Calculated properties

1. La2Au4Zn2AlGa (C222): HSEsol mean atomic volume 20.6 Å^3/atom
2. TiCuAgF8 (P3m1), at 8 GPa: DFT-PBEsol (remark: doubtful) mean atomic volume 11.8 Å^3/atom
3. RuLaSr₂O₆ (No. 2): DFT-HSE06 mean atomic volume 14.6 Å^3/atom
4. CaMnAs (P4/nmm), at 4.5 GPa: DFT-HSE06 (remark: doubtful) mean atomic volume 20.0 Å^3/atom
5. inverse Heusler Mn2CoSi (F-43m): DFT-r2SCAN (remark: doubtful) mean atomic volume 11.2 Å^3/atom
6. Sc6MgZnN2 (R32): DFT-PBEsol mean atomic volume 17.1 Å^3/atom
7. Lu4Sc2RhO12 (P1): MACE-MPA-0 (machine-learned potential) mean atomic volume 12.4 Å^3/atom
8. ordered Ga₀.₅Sc₀.₅BN₂ (No. 119): r2SCANh mean atomic volume 10.3 Å^3/atom